According to r2SCAN+SOC, Sb2Al2N3P (space group P3m1) has a density of electronic states g(E) within roughly 0.2 eV on either side of the Fermi level of 0.328 states/eV per atom.

According to SevenNet-l3i5 (machine-learned potential), palladium gold antimonide (PdAuSb2) (space group P-3m1) has a wavenumber of the lowest-lying optical phonon at the Brillouin zone centre (negative if imaginary) of 30.49 cm⁻¹.

According to GGA-PBEsol, tantalum pentoxide (Ta2O5) (space group Cmmm) ((100) in-plane biaxial strain of +3.6%) has a strain energy of 50.79 meV/atom and an average in-plane normal stress (+ tensile, − compressive) of 15.40 GPa.

At the HSE level, Sr4PbTeSe4 (space group I4/m) shows a calculated bandgap energy of 2.32 eV.

At the GGA-PBEsol level, intermetallic Nb2V3Al (space group R-3m) ((11-20) in-plane biaxial strain of +2.4%) shows a V/N of 15.2 A^3/atom.

At the r2SCAN+D3(BJ) level, ordered Hg0.4Zn0.6Se0.8Te0.2 (space group R3m) (remark: doubtful: the gap is so narrow that the bands may be inverted) shows a hole eff. mass (directional harmonic avg.) of 0.104 mₑ.

According to MACE-MPA-0 (machine-learned potential), ordered K0.5Na0.5TlI2 (space group P2/m) has a ΔEf of -1.15 eV per atom.

At the r2SCAN+SOC level, intermetallic Mg6IrRh2Cu3 (space group C2/m) (under 6 GPa pressure) shows a V/N of 14.1 A^3/atom.